Relaxed structures from a DFT study of O at the Σ5 (001) twist grain boundary in fcc Rh

They can include metastable forms and reference structures, such as a clean host or a free molecule. Learned potentials proposed many of the starting structures, and made any amorphous part.

A slab (ORh149), relaxed in r2SCAN with the first 20 atoms held:
150
Lattice="6.0093 6.0093 0 -6.0093 6.0093 0 0 0 39.71" pbc="T T F"
Rh 0.605 3.029 19.661
Rh -1.831 4.188 19.656
Rh 4.178 4.187 19.656
Rh -4.195 5.39 19.652
Rh 1.814 5.39 19.652
Rh -3.036 7.826 19.664
Rh 2.973 7.825 19.664
Rh 0.605 9.038 19.661
Rh -0.605 6.606 19.913
Rh 5.404 6.606 19.913
Rh -3.582 3.59 21.702
Rh 2.427 3.589 21.702
Rh -1.147 4.804 21.945
Rh -2.357 7.175 21.948
Rh 3.652 7.175 21.948
Rh -1.147 10.813 21.945
Rh 0.012 2.368 21.956
Rh -4.791 6.016 21.954
Rh 1.218 6.016 21.954
Rh 0.012 8.377 21.956
Rh 1.191 1.201 6.488
Rh -1.213 2.403 6.488
Rh 2.393 3.605 6.489
Rh -0.011 4.807 6.488
Rh -2.414 6.009 6.488
Rh 3.595 6.009 6.488
Rh 1.191 7.21 6.488
Rh -1.213 8.412 6.488
Rh 2.393 9.614 6.489
Rh -0.011 10.816 6.488
Rh 0.591 3.004 8.31
Rh -1.814 4.206 8.31
Rh 4.195 4.206 8.31
Rh -4.218 5.408 8.31
Rh 1.792 5.408 8.31
Rh -0.612 6.61 8.31
Rh 5.398 6.61 8.31
Rh -3.015 7.812 8.31
Rh 2.994 7.812 8.31
Rh 0.591 9.013 8.31
Rh 1.191 1.2 10.217
Rh -1.212 2.403 10.217
Rh 2.393 3.605 10.215
Rh -0.012 4.807 10.217
Rh -2.414 6.01 10.217
Rh 3.596 6.01 10.217
Rh 1.191 7.209 10.217
Rh -1.212 8.413 10.217
Rh 2.393 9.614 10.215
Rh -0.012 10.816 10.217
Rh 0.59 3.004 12.125
Rh -1.813 4.206 12.125
Rh 4.197 4.206 12.125
Rh -4.217 5.409 12.125
Rh 1.792 5.409 12.125
Rh -0.612 6.61 12.13
Rh 5.398 6.61 12.13
Rh -3.015 7.811 12.125
Rh 2.994 7.811 12.125
Rh 0.589 9.013 12.125
Rh 1.192 1.208 14.024
Rh -1.218 2.403 14.024
Rh 2.393 3.605 14.021
Rh -0.005 4.808 14.024
Rh -2.415 6.002 14.024
Rh 3.595 6.002 14.024
Rh 1.191 7.217 14.024
Rh -1.218 8.412 14.024
Rh 2.393 9.614 14.021
Rh -0.005 10.817 14.024
Rh 0.582 3.002 15.923
Rh -1.805 4.207 15.922
Rh 4.204 4.207 15.922
Rh -4.219 5.416 15.924
Rh 1.79 5.416 15.924
Rh -0.612 6.61 15.922
Rh 5.397 6.61 15.922
Rh -3.013 7.804 15.923
Rh 2.996 7.804 15.924
Rh 0.582 9.011 15.923
Rh 1.179 1.198 17.841
Rh -1.209 2.391 17.84
Rh 2.392 3.603 17.8
Rh -0.014 4.819 17.837
Rh -2.4 6.013 17.839
Rh 3.609 6.013 17.839
Rh 1.179 7.207 17.841
Rh -1.208 8.4 17.84
Rh 2.392 9.613 17.8
Rh -0.015 10.829 17.837
Rh -0.569 0.584 23.807
Rh -1.785 2.993 23.768
Rh 0.645 4.185 23.772
Rh -2.978 5.379 23.771
Rh 3.033 5.381 23.77
Rh -0.571 6.589 23.811
Rh -4.17 7.808 23.774
Rh 1.837 7.809 23.777
Rh -1.786 9.001 23.766
Rh 0.643 10.196 23.771
Rh 0.034 2.393 25.683
Rh -3.575 3.59 25.685
Rh 2.436 3.59 25.682
Rh -1.174 4.781 25.693
Rh -4.767 5.99 25.684
Rh 1.239 5.99 25.684
Rh -2.379 7.195 25.684
Rh 3.631 7.197 25.684
Rh 0.029 8.407 25.683
Rh -1.173 10.795 25.686
Rh -0.565 0.594 27.59
Rh -1.77 2.979 27.582
Rh 0.636 4.196 27.584
Rh -2.971 5.384 27.59
Rh 3.047 5.393 27.58
Rh -0.571 6.592 27.584
Rh -4.176 7.793 27.591
Rh 1.827 7.796 27.576
Rh -1.776 8.993 27.578
Rh 0.62 10.208 27.584
Rh 0.026 2.371 29.497
Rh -3.57 3.591 29.479
Rh 2.421 3.598 29.485
Rh -1.165 4.79 29.497
Rh -4.761 5.99 29.494
Rh 1.232 5.984 29.497
Rh -2.367 7.224 29.479
Rh 3.633 7.189 29.496
Rh 0.031 8.398 29.492
Rh -1.172 10.797 29.498
Rh 1.827 7.771 31.33
Rh -1.762 2.993 31.373
Rh 0.643 4.219 31.419
Rh -2.971 5.384 31.375
Rh 3.002 5.387 31.416
Rh -0.54 6.584 31.405
Rh 5.402 6.6 31.419
Rh -4.172 7.8 31.381
Rh -1.742 8.989 31.408
Rh 0.625 10.209 31.372
Rh 0.024 2.397 33.195
Rh 2.444 3.546 33.198
Rh -1.198 4.798 33.188
Rh -4.778 6.002 33.191
Rh -2.348 7.182 33.192
Rh -1.187 10.801 33.199
Rh -3.561 3.632 33.263
Rh 3.499 7.167 33.263
Rh 0.135 8.302 33.261
O 1.905 7.995 34.187
